Task: estimate the r2SCAN-L result for the neutral Nb vacancy (site 1 of 4) in ordered Ta<sub>0.125</sub>Nb<sub>0.875</sub>P [Cmm2] (32-atom host supercell).
Answer: mean density of states in a window of roughly ±0.4 eV centred on E<sub>F</sub> 0.419 states/eV per atom

Q: What does r2SCAN+rVV10 give for the neutral O vacancy (4-fold site) in In<sub>6</sub>O<sub>12</sub>Re [R-3] (38-atom host supercell)?
A: The net magnetic moment of the simulation cell (spin only) is 2 μ_B and the highest spin magnetic moment among all atomic sites is 0.492 μ_B.

Task: estimate the OFR2 result for Al<sub>3</sub>Fe<sub>6</sub>HfZr<sub>2</sub> [Immm].
Answer: mean density of states in a window of roughly ±0.4 eV centred on E<sub>F</sub> 0.980 states/eV per atom, spin polarisation in the vicinity of the Fermi level -56.24 % and highest spin magnetic moment among all atomic sites 0.530 μ_B

Q: What does PBEsol give for AgAl<sub>2</sub>CoCu [Cmcm]?
A: The formation energy from the elements is 0.15 eV per atom.

Task: estimate the r2SCAN+D3(BJ) result for Br<sub>6</sub>Ca<sub>2</sub>Hg [C2/m].
Answer: formation energy from the elements -1.90 eV per atom

Task: estimate the r2SCAN+D3(BJ) result for Si-site C in Ge<sub>5</sub>Si [P2/m] (substituted fraction x = 1/8).
Answer: theoretical maximum gap around the Fermi energy 0.474 eV and theoretical electronic gap between occupied and empty levels 0.474 eV

Q: What does PBEsol give for Al<sub>8</sub>Nb<sub>3</sub>Ti [Cm]?
A: The formation energy from the elements is -0.37 eV per atom.

Task: estimate the r2SCAN+rVV10 result for Zr2IrCo [R-3m].
Answer: mean density of states in a window of roughly ±0.4 eV centred on E<sub>F</sub> 0.500 states/eV per atom and highest spin magnetic moment among all atomic sites 1.656 μ_B

Q: What does HSE12s give for TaNb4Fe [C2/m]?
A: The theoretical E<sub>gap</sub> is 0.00 eV.

Q: What does PBEsol give for AgAl<sub>5</sub> [P-3m1] (remark: without LO-TO splitting)?
A: The highest phonon wavenumber at q = 0 (without LO–TO splitting) is 316 cm-1.

Q: What does r2SCAN give for Co<sub>3</sub>Mg<sub>2</sub>O<sub>8</sub> [C2/m]?
A: The highest spin magnetic moment among all atomic sites is 0.798 μ_B.

Q: What does mBEEF give for a (010) slab of Rh<sub>5</sub>W [Amm2] (8.2 Å thin film)?
A: The mean density of states in a window of roughly ±0.2 eV centred on E<sub>F</sub> is 1.179 states/eV per atom.